Simulation summary

Task: estimate the r²SCAN result for Cs2CuCr3F12 (space group R-3m).
Answer: magnetization M 0.5 μB/atom